Calculations on an In atom (bonded to 5 O; to 6 O without the defect; 3.57 Å from the defect) at interstitial H (charge -1; as a hydroxyl; nearest metals Ga at 2.4 Å, Zn at 2.5 Å, Ga at 2.6 Å, Zn at 2.6 Å and Zn at 3.0 Å) in a-InGaZnO₄ (low density, 5.24 g/cc) with HSE06 on r2SCAN geometries (remark: such values missed their lab check, which had only other elements; a learned potential made the glass; metals trap two of the electrons, and in HSE06 such forms are almost never as stable as charge +1; includes a lasting rearrangement of the glass) yield a quadrupole coupling C_Q of ¹¹⁵In of -258 MHz.

With r²SCAN, we obtain for an In atom (bonded to 5 O at 2.07 to 2.20 Å) in amorphous In-Ga-Zn-O (In:Ga:Zn = 2:1:1) (quenched sample no. 5, free of defects) (remark: such values missed their lab check, which had only other elements; a learned potential made the glass) a quadrupole coupling C_Q of ¹¹⁵In of 170 MHz and a field-gradient asymmetry η of 0.87.

With LAK on r2SCAN geometries, we obtain for an In atom (bonded to 4 O; to 5 O without the defect; 2.57 Å from the defect) at an O vacancy holding two H (charge +2; as one H on metal and a hydroxyl; the missing O was bonded to 4 In; nearest metals In at 2.1 Å, In at 2.3 Å, In at 2.6 Å, In at 2.6 Å and In at 3.3 Å) in amorphous In-Ga-Zn-O (In:Ga:Zn = 4:2:3) (remark: such values missed their lab check, which had only other elements; a learned potential made the glass) a quadrupole coupling C_Q of ¹¹⁵In of 172 MHz.

With HSE06 on r2SCAN geometries, we obtain for an In atom (neighbours O at 2.13, 2.13, 2.13, 2.15 and 2.21 Å; nearest metal In at 3.16 Å; 2.47 Å from the defect) at an O vacancy (charge +2; the missing O was bonded to 3 In; nearest metals In at 2.5 Å, In at 2.9 Å, In at 3.2 Å, In at 3.6 Å and In at 3.8 Å) in am-In₂O₃ (remark: such values missed their lab check, which had only other elements; a learned potential made the glass; includes a lasting rearrangement of the glass) a quadrupole coupling C_Q of ¹¹⁵In of 299 MHz and a field-gradient asymmetry η of 0.36.

With LAK on r2SCAN geometries, we obtain for an In atom (bonded to 5 O at 2.04 to 2.23 Å) in amorphous In-Zn oxide (In:Zn = 2:1) (defect-free, quenched sample 1) (remark: such values missed their lab check, which had only other elements; a learned potential made the glass; the sign means little, as η is near 1) a quadrupole coupling C_Q of ¹¹⁵In of -251 MHz.

Calculations on an In atom (bonded to 5 O; to 6 O without the defect; 2.21 Å from the defect) at an O vacancy (charge 0; the missing O was bonded to 1 In and 3 Zn; nearest metals Zn at 1.7 Å, Zn at 1.9 Å, In at 2.2 Å, Zn at 2.4 Å and Zn at 3.1 Å) in amorphous indium-zinc oxide (1:3 In:Zn) with r²SCAN (remark: such values missed their lab check, which had only other elements; a learned potential made the glass; it may ionize in a larger cell) yield a quadrupole coupling C_Q of ¹¹⁵In of 219 MHz and a field-gradient asymmetry η of 0.16.

With LAK on r2SCAN geometries, we obtain for an In atom (bonded to 6 O; 3.57 Å from the defect) at interstitial H (charge -1; as H on metal; nearest metals Ga at 1.6 Å, Zn at 2.0 Å, Zn at 2.1 Å, Zn at 3.2 Å and Zn at 3.3 Å) in amorphous In-Ga-Zn oxide (In:Ga:Zn = 1:3:6) (remark: such values missed their lab check, which had only other elements; a learned potential made the glass; usually not the lowest form at this charge) a quadrupole coupling C_Q of ¹¹⁵In of 320 MHz.

With LAK on r2SCAN geometries, we obtain for an In atom (with a share of the trapped electrons; neighbours O at 2.05, 2.10 and 2.23 Å; nearest metal In at 2.82 Å; 4.08 Å from the defect) at an O vacancy holding one H (charge -1; as H on metal; the missing O was bonded to 3 In and 1 Zn; nearest metals Zn at 1.7 Å, In at 2.1 Å, In at 2.4 Å, In at 2.5 Å and In at 3.5 Å) in amorphous In-Ga-Zn oxide (In:Ga:Zn = 3:1:2) (remark: such values missed their lab check, which had only other elements; a learned potential made the glass; it may ionize in a larger cell; metals trap two of the electrons, and in HSE06 such forms are almost never as stable as charge +1; the sign means little, as η is near 1) a quadrupole coupling C_Q of ¹¹⁵In of -315 MHz and a field-gradient asymmetry η of 0.84.